NpBr3 (space group P63/m)
functional: r2SCAN+U
site moments (Np): 3.84 μB

La7YCo3 (space group P3m1)
functional: DFT-r2SCAN
site moments (Co): 0.04 μB

K₄NaPa₃S₈ (space group R3̄m)
functional: r2SCAN+rVV10
site moments (Pa): 1.02 μB

UV₂Se₆ (space group C2/m)
functional: r2SCAN+rVV10
site moments (U): 1.45 μB
site moments (V): 1.45 μB

Pa2ZnAl3 (space group P63/mmc)
functional: DFT-r2SCAN
site moments (Pa): 0.45 μB

AgCuPdO₄ (space group Imma)
functional: DFT-r2SCAN
site moments (Ag): -0.05 μB
site moments (Cu): 0.15 μB

K₂AgUCl₈ (space group P2/m)
functional: r2SCAN+U
site moments (U): 1.12 μB

ZrNbFe4 (space group P-3m1)
functional: DFT-r2SCAN
site moments (Zr): -0.64 μB
site moments (Nb): -0.38 μB